First-principles data

We ran r2SCAN on an In atom (bonded to 5 O; to 6 O without the defect; 3.70 Å from the defect) at interstitial H (charge -1; as a hydroxyl; nearest metals Ga at 2.2 Å, Zn at 2.3 Å, Ga at 2.7 Å, Ga at 2.7 Å and In at 3.0 Å) in amorphous InGaZnO4 (remark: such values missed their lab check, which had only other elements; a learned potential made the glass; metals trap two of the electrons, and in HSE06 such forms are almost never as stable as charge +1) and found that its indium-115 quadrupolar coupling C_Q is 267 MHz and its asymmetry parameter η of the electric field gradient tensor is 0.49.
When an In atom (with a share of the trapped electrons; neighbours O at 2.13, 2.18, 2.21, 2.22 and 2.62 Å; nearest metal In at 2.93 Å; 2.56 Å from the defect) at interstitial H (charge -1; as a hydroxyl; nearest metals Zn at 2.5 Å, In at 2.6 Å, In at 2.7 Å, Zn at 2.8 Å and In at 2.8 Å) in amorphous In-Zn oxide (In:Zn = 1:1) is calculated with HSE06 on r2SCAN geometries (remark: such values missed their lab check, which had only other elements; a learned potential made the glass; it may ionize in a larger cell; metals trap two of the electrons, and in HSE06 such forms are almost never as stable as charge +1; includes a lasting rearrangement of the glass; the sign means little, as η is near 1), the indium-115 quadrupolar coupling C_Q is -249 MHz and the asymmetry parameter η of the electric field gradient tensor is 0.86.
When an In atom (bonded to 6 O; 2.67 Å from the defect) at interstitial H (charge +1; as a hydroxyl; nearest metals Ga at 2.3 Å, Zn at 2.5 Å, In at 2.7 Å, Ga at 2.7 Å and Zn at 2.8 Å) in amorphous multicomponent oxide with In, Ga and Zn cations in a mole ratio of 2:1:1 is calculated with HSE06 on r2SCAN geometries (remark: such values missed their lab check, which had only other elements; a learned potential made the glass), the indium-115 quadrupolar coupling C_Q is -171 MHz.
We ran LAK on r2SCAN geometries on an In atom (bonded to 5 O at 2.07 to 2.36 Å) in amorphous multicomponent oxide with In, Ga and Zn cations in a mole ratio of 2:2:1 (defect-free, quenched sample 2) (remark: such values missed their lab check, which had only other elements; a learned potential made the glass) and found that its indium-115 quadrupolar coupling C_Q is 325 MHz.